Simulation summary

Formula & Space group & Case & Method & Remark & Result \\
\hline
RuHfSi & No. 189 & r2SCAN-relaxed structure & r2SCAN + Boltzmann transport with a constant mean free path & not checked against measurements & [ρ(B) − ρ(0)]/ρ(0) (orbital, B ⊥ J, mean of three axes, Bλ = 100 T nm) 1.8 %; [ρ(B) − ρ(0)]/ρ(0) (orbital, B ⊥ J, mean of three axes, Bλ = 1000 T nm) 59 %; longitudinal orbital MR (three-axis average, field × mean free path = 100 T nm) 0.71 %; longitudinal orbital MR (three-axis average, field × mean free path = 1000 T nm) 13 % \\
a (001) superlattice of anatase TiO2 and SiO2 & - & 1 and 1 cation planes in turn, stress-free, space group I-4m2, the ideal anatase cell's axes a ≤ b & r2SCAN+rVV10 & this method missed its lab check & a-axis soft-mode frequency 390 cm^-1; soft-mode wavenumber along b 390 cm^-1; c-axis soft-mode frequency 463 cm^-1; a-axis soft-mode contribution normalized to the a-axis ionic dielectric constant 0.28; relative contribution of the soft mode to the lattice dielectric constant along b 0.28; ratio of the soft-mode dielectric strength to the ionic permittivity along c 0.65 \\
Y/Ta co-substituted Pca2₁ ZrO$_{2}$ (Y on 6.25% of cation sites, Ta on 6.25% of cation sites) & - & (001) layer biaxially strained by -2%, one Zr$_{28}$Y$_{2}$Ta$_{2}$O$_{64}$ quasirandom cell, no configurational averaging & GGA-PBEsol & not checked against measurements & lattice constant a 5.155 angstrom; b-axis lattice constant 4.957 angstrom; c 5.151 angstrom \\
H adatom on clean Ti(0001) & - & 0.84/nm² coverage & rev-vdW-DF2 & the program warned about an electronic state & shortest H(adsorbate)-Ti(surface) bond length 1.98 angstrom \\
amorphous In2O3 & - & 72 In atoms, defect-free, quenched sample 1 & r²SCAN & not checked against measurements; a learned potential made the glass & mean initial-state In 1s BE shift of the 35 atoms with 5 O nearest neighbors (vs. the overall In mean) 0.02 eV; mean initial-state In 1s BE shift of the 35 atoms with 6 O nearest neighbors (vs. the overall In mean) -0.03 eV \\
a-InGaZnO$_{4}$ cooled at a rate of 3 × 10¹² K/s & - & O atom (bonded to 1 In, 1 Ga and 1 Zn; 3.31 Å from the defect) at an O vacancy (charge 0; the missing O was bonded to 2 In, 1 Ga and 1 Zn; nearest metals Zn at 1.5 Å, In at 1.9 Å, Ga at 2.1 Å, In at 3.0 Å and Ga at 3.6 Å) & LAK on r2SCAN geometries & such values missed their lab check; a learned potential made the glass; includes a lasting rearrangement of the glass & oxygen-17 quadrupolar coupling C_Q 4.17 MHz \\
rutile TiO2 with 2 Al for Ti and 1 O vacancy in 8 formula units & - & lowest arrangement found, (110) film strained 50% of the way to the lattice of RuO2, space group Cm, the ideal rutile cell's axes a ≤ b & PBEsol on r2SCAN+rVV10 geometries & this method missed its lab check & ε$_{∞}$ along a 5.65; ε$_{∞}$ (E ∥ b) 5.65; optical permittivity ε$_{∞}$ along c 6.50 \\
amorphous Ga-Zn mixed oxide with a molar Ga-to-Zn ratio of 1:5 & - & Zn atom (bonded to 4 O; 3.73 Å from the defect) at an O vacancy (charge +2; the missing O was bonded to 1 Ga and 3 Zn; nearest metals Zn at 2.3 Å, Zn at 2.4 Å, Ga at 2.7 Å, Zn at 2.7 Å and Zn at 3.2 Å) & HSE06 on r2SCAN geometries & such values missed their lab check; a learned potential made the glass & ⁶⁷Zn quadrupole coupling C_Q (eQV_zz/h) 15.3 MHz \\
the gas-phase dissociative ionization e⁻ + BO2 → BO⁺ + O + 2 e⁻ & - & - & CCSD(T)//ωB97X-D3(BJ) & not checked against measurements & minimum energy thermochemically required for the reaction at 0 K 18.44 eV \\
a-In–Ga–Zn–O with cation ratio In:Ga:Zn = 1:2:1 & - & metal with the most spin at an O vacancy holding one H (charge 0; with one electron trapped on metals) & LAK on r2SCAN geometries & not checked against measurements; a learned potential made the glass; the isotropic part lacks core polarization; such forms are almost never the stable ones; some sites may ionize in a larger cell & isotropic ¹¹⁵In hyperfine coupling (mean over 8 sites where that is In) 4936 MHz; isotropic ¹¹⁵In HFCC (minimum over 8 sites with In as that atom) 2115 MHz; isotropic ¹¹⁵In HFCC (maximum over 8 sites with In as that atom) 8607 MHz; scatter (1σ) of the isotropic ¹¹⁵In hyperfine coupling (over 8 sites where that is In) 2718 MHz; isotropic ⁶⁹Ga hyperfine coupling (mean over 5 sites where that is Ga) 1615 MHz; isotropic ⁶⁹Ga hyperfine coupling (lowest of 5 sites where that is Ga) 1129 MHz \\
copper & No. 225 & crystal surface cut parallel to the (5 $\bar{1}$ 1) plane, stepped surface with (100) terraces, unreconstructed & LDA on rescaled PBEsol geometries & not checked against measurements & surface formation energy 2.08 J m⁻² \\
decomposition of chemisorbed or physisorbed CH$_{3}$NH to surface-bound CH$_{2}$NH and H on Hf/N-terminated HfN(100) & - & - & r2SCAN+rVV10//rev-vdW-DF2 & not checked against measurements; the program warned about an electronic state & reaction energy for separately adsorbed reactants and products -0.09 eV \\
thermal ALD process for Al$_{3}$Ta with TaBr$_{5}$ as the first precursor and AlH(CH$_{3}$)$_{2}$ as the second reactant on Al-terminated Al$_{3}$Ta(110) & - & doses: 10 Pa for 2 s then 100 Pa for 10 s, with 5 s purges & a mean-field microkinetic model on r2SCAN+rVV10//rev-vdW-DF2 (worse than guessing on published processes) & this model missed its lab check; saturation is unsure, as dense layers rebuild the surface; the cycles deposit an excess of the co-reactant's metal; the amount may depend on the film's assumed reach; the co-reactant alone keeps depositing its own metal & net growth per cycle (GPC) of Al at 300 °C 90 atoms/nm²; net growth per cycle (GPC) of Ta at 300 °C 0.00 atoms/nm² \\
amorphous silicon oxyfluoride (SiOF) whose F atomic fraction is 7% (represented by Si$_{36}$F$_{8}$O$_{68}$) & - & one NH3 molecule & transition-state theory on PBE0-D3(BJ) on r2SCAN+rVV10 geometries & not checked against measurements; the glass is a bond-switching model; may hold only below about 10^5 Pa; uncertain by an order of magnitude or more; a real film may be far more permeable; in some cells a lower path may be missing & log₁₀[P/(mol m⁻¹ s⁻¹ Pa⁻¹)] for the dilute gas at 25 °C, 5-cell median -22.2 \\
cation–anion codoped Pca2₁ HfO$_{2}$ (Sc on 3.12% of cation sites, H on 1.56% of anion sites) & - & cell and ions relaxed to zero stress, single Hf$_{31}$ScO$_{63}$H SQS cell, single-domain state, 1 along the long axis, 3 along P measured from the fluorite phase & LDA & not checked against measurements & 33 component of the piezoelectric stress tensor e -1.40 C/m2; 31 component of the piezoelectric stress tensor e -1.22 C/m2; 32 component of the piezoelectric stress tensor e -1.33 C/m2; 15 component of the piezoelectric stress tensor e -0.16 C/m2; 24 component of the piezoelectric stress tensor e 0.67 C/m2 \\
gaseous GeCl3(OPh)⁻ & - & doublet, anion of: trichloro(phenoxy)germane & ωB97X-D3(BJ) & - & distance from the Ge centre to the nearest ligand Cl atom 2.233 angstrom; maximum Ge–Cl distance (central atom to ligand) 2.348 angstrom; d(Ge–O) 1.820 angstrom; smallest Cl–Ge–Cl bond angle 101 degrees; widest Cl–Ge–Cl angle 152 degrees; narrowest Cl–Ge–O angle 93 degrees \\